Calculated properties

(101) InAgTeS surface (space group #24), terminated by Te over In, from the bulk band edges by hybrid DFT (HSE06) => ionization potential (IP) 5.8 eV
tetragonal LaOCl (space group P4/nmm), (001) surface, ending in Cl over La, from the bulk band edges by hybrid DFT (HSE06) => ionization potential (IP) 8.1 eV
Nd3Au3Bi4 (space group I-43d), (110) surface, ending in NdAu over Bi, from the bulk band edges by r2SCAN+rVV10 (remark: 4f levels left out) => ionization potential (IP) 4.3 eV
(001) C11H16NO5P surface (space group #4), terminated by H over H and 2 C, from the bulk band edges by hybrid DFT (HSE06) => ionization potential (IP) 6.4 eV
(001) BiAsN surface (space group #8), terminated by Bi over As, from the bulk band edges by hybrid DFT (HSE06) => ionization potential (IP) 4.0 eV
(010) CrVO4-type InPO4 surface (space group #63), terminated by a half-occupied layer of In over 2 O, from the bulk band edges by hybrid DFT (HSE06) => ionization potential (IP) 9.8 eV
(001) IrAgSr2O6 surface (space group #2), terminated by O over O and AgIrO, from the bulk band edges by hybrid DFT (HSE06) => ionization potential (IP) 7.0 eV
AgAuCl4 (space group C2/c), (001) surface, ending in half a plane of Ag over Cl, from the bulk band edges by hybrid DFT (HSE06) => ionization potential (IP) 7.6 eV
(001) Co3AsO8 surface (space group #12), terminated by a half-occupied layer of As over 3 O, from the bulk band edges by r2SCAN+U => ionization potential (IP) 6.9 eV
(100) Sn2GeF8 surface (space group #12), terminated by Sn over 3 F, from the bulk band edges by hybrid DFT (HSE06) => ionization potential (IP) 7.1 eV
(0001) BiTlTe2 surface (space group #166), terminated by a half-occupied layer of Tl over Te, from the bulk band edges by r2SCAN+rVV10 => ionization potential (IP) 4.0 eV
(10-10) SnCu2BaS4 surface (space group #152), terminated by S over CuS, from the bulk band edges by hybrid DFT (HSE06) => ionization potential (IP) 5.1 eV